{"formula": "Nd₂SiO₄Se", "sg": "Pbcm", "xc": "r2SCAN", "effective mass of holes in the b direction [m_e]": 0.35, "hole eff. mass (a direction) [m_e]": 22}
{"formula": "Tl2CdSiSe4", "sg": "I-42m", "xc": "r²SCAN+rVV10", "basal-plane hole effective mass [m_e]": 0.48, "c-axis hole effective mass [m_e]": 4.3}
{"formula": "PdSc3O6", "sg": "R-3", "xc": "r2SCAN", "basal-plane hole effective mass [m_e]": 18, "c-axis hole effective mass [m_e]": 46}
{"formula": "Co₂AlO₄", "sg": "Imma", "xc": "r²SCAN+U", "hole eff. mass (a direction) [m_e]": 4.2, "effective mass of holes in the b direction [m_e]": 8.7, "c-axis hole effective mass [m_e]": 11}
{"formula": "Ag₂BeSiTe₄", "sg": "I4̄", "xc": "r²SCAN+rVV10", "basal-plane hole effective mass [m_e]": 0.54, "c-axis hole effective mass [m_e]": 0.31}
{"formula": "CaCuN", "sg": "P4₂/mmc", "xc": "r2SCAN", "basal-plane hole effective mass [m_e]": 1.0}
{"formula": "Na₂PrDyO₄", "sg": "I4̄m2", "xc": "r2SCAN", "basal-plane hole effective mass [m_e]": 0.70, "c-axis hole effective mass [m_e]": 17}
{"formula": "SrBi2TiO6", "sg": "R3", "xc": "r2SCAN", "basal-plane hole effective mass [m_e]": 3.5, "c-axis hole effective mass [m_e]": 12}
{"formula": "Ag₂MoI₄O₁₄", "sg": "C2/c", "xc": "r2SCAN", "effective mass of holes in the b direction [m_e]": 3.7, "hole eff. mass (a direction) [m_e]": 3.9, "effective hole mass along the ab-plane normal [m_e]": 20}
{"formula": "Sr₁₈Co₁₂O₃₅", "sg": "P1", "xc": "r²SCAN+U", "hole eff. mass (a direction) [m_e]": 0.69}
{"formula": "NaCd₄P₃", "sg": "R3̄m", "xc": "r2SCAN", "basal-plane hole effective mass [m_e]": 0.40, "c-axis hole effective mass [m_e]": 1.6}
{"formula": "RbKCoBr₄", "sg": "P2₁/m", "xc": "r²SCAN+U+rVV10", "effective mass of holes in the b direction [m_e]": 4.2, "hole effective mass m_h* at 7° from the (100) normal [m_e]": 7.6, "effective mass of holes at 7° to the c-axis [m_e]": 12}
{"formula": "SrBiSe₂F", "sg": "P4/nmm", "xc": "r²SCAN+rVV10", "basal-plane hole effective mass [m_e]": 0.17, "c-axis hole effective mass [m_e]": 37}
{"formula": "K₂GeSe₂S", "sg": "C2/m", "xc": "r²SCAN+rVV10", "effective mass of holes in the b direction [m_e]": 1.3, "hole effective mass at 9° from the normal to the ab plane [m_e]": 1.9, "m_h* (9° from a) [m_e]": 19}
{"formula": "barium tellurite", "sg": "P2₁/c", "xc": "r2SCAN", "m_h* (4° from a) [m_e]": 3.1, "effective mass of holes in the b direction [m_e]": 21, "hole effective mass at 4° from the normal to the ab plane [m_e]": 24}
{"formula": "BaAs₃", "sg": "P2₁/c", "xc": "r²SCAN+rVV10", "hole effective mass m_h* at 6° from the (100) normal [m_e]": 0.88, "effective mass of holes in the b direction [m_e]": 1.1, "effective mass of holes at 6° to the c-axis [m_e]": 1.7}